First-principles data

r²SCAN+rVV10 predicts that NaLiV2Mo2O12 [#1] has an energy above competing phases of 51 meV/atom. DFT-r2SCAN gives CsMgH3 [R-3m] a formation energy of -0.34 eV per atom. r²SCAN+rVV10 predicts that AlGe2Si2As [#44] has a volume of 21.7 Å³ per atom. DFT-r2SCAN predicts that Al6WO12 [#148] has a static dielectric constant of 20.4.